Computed values

NbPd2, (010)-oriented film, about 10 Å thick, with Ag for the outermost Pd by HSE06 → D(E) averaged from about 0.2 eV below to about 0.2 eV above EF 0.504 states/eV per atom